Calculated properties

C$_{4}$N$_{2}$S$_{6}$F$_{16}$As$_{2}$ [P$\bar{1}$] by r2SCAN+rVV10 → C 2p electron count per atom (filled states) 1.8, occupied C 2p band centre relative to the VBM -6.90 eV, As 4s electron count per atom (filled states) 0.6, occupied As 4s band centre relative to the VBM -11.11 eV, As 4p electron count per atom (filled states) 0.9, occupied As 4p band centre relative to the VBM -7.33 eV
GaInAg$_{2}$O$_{4}$ [P$\bar{3}$m1] by DFT-r2SCAN → Ag 4d electron count per atom (filled states) 9.7, occupied Ag 4d band centre relative to the VBM -2.96 eV, In 5s electron count per atom (filled states) 0.5, occupied In 5s band centre relative to the VBM -5.66 eV, In 5p electron count per atom (filled states) 0.7, occupied In 5p band centre relative to the VBM -4.04 eV
CrRu3Ga2 [P4/mmm] by DFT-r2SCAN → Ga 4p electron count per atom (filled states) 2.1, normalized first moment of the occupied Ga 4p projected density of states about E$_{F}$ -4.04 eV
Sn$_{2}$In$_{3}$IrSc$_{3}$ [P$\bar{6}$2m] by DFT-r2SCAN → In 5p electron count per atom (filled states) 2.3, normalized first moment of the occupied In 5p projected density of states about E$_{F}$ -3.92 eV, Sn 5s electron count per atom (filled states) 1.3, normalized first moment of the occupied Sn 5s projected density of states about E$_{F}$ -8.29 eV, Sn 5p electron count per atom (filled states) 3.2, normalized first moment of the occupied Sn 5p projected density of states about E$_{F}$ -3.16 eV
Ba$_{6}$SbS$_{4}$ [Cmcm] by r2SCAN+rVV10 → S 3p electron count per atom (filled states) 5.5, normalized first moment of the occupied S 3p projected density of states about E$_{F}$ -3.54 eV
CsC$_{2}$O$_{2}$ [C2/m] by DFT-r2SCAN → Cs 5p electron count per atom (filled states) 6.0, occupied Cs 5p band centre relative to the VBM -7.87 eV, C 2p electron count per atom (filled states) 2.2, occupied C 2p band centre relative to the VBM -6.30 eV, O 2p electron count per atom (filled states) 4.8, occupied O 2p band centre relative to the VBM -4.28 eV
Zr$_{3}$BN [Cmcm] by DFT-r2SCAN → Zr 4d electron count per atom (filled states) 2.8, normalized first moment of the occupied Zr 4d projected density of states about E$_{F}$ -2.17 eV, B 2p electron count per atom (filled states) 2.6, normalized first moment of the occupied B 2p projected density of states about E$_{F}$ -2.01 eV, N 2p electron count per atom (filled states) 4.1, normalized first moment of the occupied N 2p projected density of states about E$_{F}$ -4.67 eV
InBiGeO$_{5}$ [C2/c] by DFT-r2SCAN → Bi 6s electron count per atom (filled states) 1.8, occupied Bi 6s band centre relative to the VBM -8.05 eV, Bi 6p electron count per atom (filled states) 1.3, occupied Bi 6p band centre relative to the VBM -3.17 eV, In 5s electron count per atom (filled states) 0.5, occupied In 5s band centre relative to the VBM -4.91 eV
Cs3Mg2PuBr9 [P-3m1] by r2SCAN+U → Cs 5p electron count per atom (filled states) 6.0, occupied Cs 5p band centre relative to the VBM -10.42 eV, Pu 6d electron count per atom (filled states) 1.1, occupied Pu 6d band centre relative to the VBM -5.36 eV, Pu 5f electron count per atom (filled states) 6.0, occupied Pu 5f band centre relative to the VBM -0.37 eV
Ta$_{2}$TiSi$_{6}$ [C222] by DFT-r2SCAN → Ti 3d electron count per atom (filled states) 3.2, normalized first moment of the occupied Ti 3d projected density of states about E$_{F}$ -2.16 eV, Ta 5d electron count per atom (filled states) 4.4, normalized first moment of the occupied Ta 5d projected density of states about E$_{F}$ -3.04 eV, Si 3p electron count per atom (filled states) 2.7, normalized first moment of the occupied Si 3p projected density of states about E$_{F}$ -4.39 eV
Ba$_{5}$B$_{4}$TeO$_{14}$ [P4/mnc] by DFT-r2SCAN → Ba 5p electron count per atom (filled states) 5.9, occupied Ba 5p band centre relative to the VBM -10.36 eV, B 2p electron count per atom (filled states) 1.1, occupied B 2p band centre relative to the VBM -4.03 eV, Te 5s electron count per atom (filled states) 0.7, occupied Te 5s band centre relative to the VBM -9.85 eV
In$_{2}$TaTi$_{5}$ [I4/mmm] by DFT-r2SCAN → In 5p electron count per atom (filled states) 2.6, normalized first moment of the occupied In 5p projected density of states about E$_{F}$ -2.56 eV
Cs2WBr4F2 [C2/m] by r2SCAN+U+rVV10 → Cs 5p electron count per atom (filled states) 6.0, occupied Cs 5p band centre relative to the VBM -7.48 eV, W 5d electron count per atom (filled states) 3.7, occupied W 5d band centre relative to the VBM -3.53 eV, Br 4p electron count per atom (filled states) 5.5, occupied Br 4p band centre relative to the VBM -2.23 eV
Ga$_{2}$SrAs$_{2}$ [P2/m] by DFT-r2SCAN → Ga 4s electron count per atom (filled states) 1.1, occupied Ga 4s band centre relative to the VBM -6.91 eV, Ga 4p electron count per atom (filled states) 1.9, As 4s electron count per atom (filled states) 1.5, occupied As 4s band centre relative to the VBM -11.11 eV, As 4p electron count per atom (filled states) 4.1
Ca2NiCuGa [Imm2] by DFT-r2SCAN → Ga 4p electron count per atom (filled states) 3.2, normalized first moment of the occupied Ga 4p projected density of states about E$_{F}$ -2.30 eV
NaZn2(SeO3)2(OH) [Pnma] by DFT-r2SCAN → Zn 3d electron count per atom (filled states) 10, occupied Zn 3d band centre relative to the VBM -4.09 eV, H 1s electron count per atom (filled states) 0.3, occupied H 1s band centre relative to the VBM -6.15 eV, Se 4p electron count per atom (filled states) 2.1, occupied Se 4p band centre relative to the VBM -4.73 eV
Y2NiSi [P21/m] by DFT-r2SCAN → Y 4d electron count per atom (filled states) 2.0, normalized first moment of the occupied Y 4d projected density of states about E$_{F}$ -1.99 eV, Ni 3d electron count per atom (filled states) 8.9, normalized first moment of the occupied Ni 3d projected density of states about E$_{F}$ -1.89 eV, Si 3p electron count per atom (filled states) 3.3, normalized first moment of the occupied Si 3p projected density of states about E$_{F}$ -2.43 eV
Ni$_{4}$Co$_{5}$Cr$_{2}$ [C2/m] by DFT-r2SCAN → Cr 3d electron count per atom (filled states) 5.1, normalized first moment of the occupied Cr 3d projected density of states about E$_{F}$ -2.29 eV, Co 3d electron count per atom (filled states) 7.7, normalized first moment of the occupied Co 3d projected density of states about E$_{F}$ -2.89 eV, Ni 3d electron count per atom (filled states) 8.8, normalized first moment of the occupied Ni 3d projected density of states about E$_{F}$ -2.33 eV
BiAgSe$_{2}$ [Fdd2] by r2SCAN+rVV10 → Ag 4d electron count per atom (filled states) 9.9, occupied Ag 4d band centre relative to the VBM -3.48 eV, Bi 6s electron count per atom (filled states) 1.9, occupied Bi 6s band centre relative to the VBM -10.90 eV, Bi 6p electron count per atom (filled states) 2.4, Se 4p electron count per atom (filled states) 4.7
HgPb$_{2}$BaF$_{8}$ [Pmmm] by DFT-r2SCAN → Ba 5p electron count per atom (filled states) 5.9, occupied Ba 5p band centre relative to the VBM -9.59 eV, Pb 6s electron count per atom (filled states) 1.9, occupied Pb 6s band centre relative to the VBM -4.38 eV, Pb 6p electron count per atom (filled states) 0.7, occupied Pb 6p band centre relative to the VBM -3.16 eV
Ba3Y2WO9 [Immm] by DFT-r2SCAN → O 2p electron count per atom (filled states) 5.1, occupied O 2p band centre relative to the VBM -2.28 eV
UW<sub>4</sub>C<sub>4</sub> [P4/m] by DFT-r2SCAN → U 6d electron count per atom (filled states) 2.6, U 5f electron count per atom (filled states) 2.9, normalized first moment of the occupied U 5f projected density of states about E$_{F}$ -1.20 eV, W 5d electron count per atom (filled states) 4.7, normalized first moment of the occupied W 5d projected density of states about E$_{F}$ -4.17 eV, C 2p electron count per atom (filled states) 3.2
Ba2ZnRhO6 [Fm-3m] by DFT-r2SCAN → Ba 5p electron count per atom (filled states) 5.9, occupied Ba 5p band centre relative to the VBM -10.30 eV, Zn 3d electron count per atom (filled states) 9.9, occupied Zn 3d band centre relative to the VBM -4.92 eV, Rh 4d electron count per atom (filled states) 6.5, occupied Rh 4d band centre relative to the VBM -4.66 eV
Pb$_{2}$OsO$_{6}$H [Cm] by DFT-r2SCAN → Pb 6s electron count per atom (filled states) 1.8, occupied Pb 6s band centre relative to the VBM -6.59 eV, Pb 6p electron count per atom (filled states) 0.9, occupied Pb 6p band centre relative to the VBM -4.15 eV, Os 5d electron count per atom (filled states) 4.9, occupied Os 5d band centre relative to the VBM -6.11 eV